Calculated properties

Q: What does vdW-DF3-opt2 give for a (100) film of MgZrSb (about 11 Å thick (on the ordered crystal's own axes), with Zn for the outermost Mg)?
A: The work function is 4.17 eV.

Q: What does HSE06 give for a (001)-oriented surface of TaNi₆Cu₅ (P2/m) (12.2 Å film)?
A: The work function is 4.63 eV.